Task: estimate the r2SCAN result for trigonal In2Mg3Pd4 in No. 164.
Answer: E_f -0.63 eV atom⁻¹

Q: What does r2SCAN give for SrVN2 in P21/c?
A: The nearest-neighbour bond length d(V–N) is 1.81 Å and the nearest-neighbour bond length d(Sr–N) is 2.55 Å.

Task: estimate the r2SCAN result for Sc2HfCo2 in C2/c.
Answer: magnetization M 0.00 Bohr magnetons per atom

Task: estimate the r2SCAN result for rhombohedral Pd9Sr2Y in No. 166.
Answer: Bader volume averaged over Sr sites 17.3 Å³, Bader volume averaged over Y sites 16.4 Å³ and Bader volume averaged over Pd sites 19.5 Å³

Task: estimate the r2SCAN result for hexagonal As3O13Sr5 in No. 176.
Answer: average volume per atom 15.5 Å3/atom

Task: estimate the r2SCAN result for tetragonal Ga3Zn5 in No. 119.
Answer: product of resistivity and electron mean free path along the least favourable axis 8.45 ×10⁻¹⁶ Ω m²

Task: estimate the r2SCAN+rVV10 shifted to the HSE06 gap result for tetragonal Cs2I5PaS in No. 107.
Answer: threshold energy for direct absorption of 1 per micrometer 3.11 eV, computed absorption onset relative to the band gap 0.22 eV, threshold energy for direct absorption of 10 per micrometer 3.37 eV, direct optical absorption coefficient α at λ = 589 nm 0.00 per μm and limiting efficiency of a 0.5-micrometre-thick solar cell based on the direct absorption spectrum 3.3 %

Q: What does r2SCAN give for Ca7Ni4Ge13 in P4/m?
A: The mean net atomic charge of Ca from Bader analysis is 1.35 e, the mean net atomic charge of Ni from Bader analysis is -0.44 e and the mean net atomic charge of Ge from Bader analysis is -0.59 e.